Computed values

An O atom (bonded to 2 Ga and 1 Zn; 1.85 Å from the defect) at interstitial H (charge +1; as a hydroxyl; nearest metals In at 2.5 Å, Zn at 2.6 Å, In at 2.6 Å, Zn at 2.7 Å and Ga at 2.9 Å) in amorphous InGaZnO4 of low density (5.53 g/cm³) was studied in HSE06 on r2SCAN geometries (remark: such values missed their lab check; a learned potential made the glass; includes a lasting rearrangement of the glass), where its ¹⁷O NMR quadrupolar coupling parameter C_Q equals 4.90 MHz.